Simulation summary

Q: What does r2SCAN meta-GGA give for the strontium platinum indium oxide Sr2PtInO6 (P2_1/c)?
A: The elastic constant (C11) is 221 GPa, the elastic constant (C12) is 134 GPa, the elastic constant (C13) is 122 GPa, the elastic constant (C22) is 210 GPa, the elastic constant (C23) is 106 GPa and the elastic constant (C33) is 247 GPa.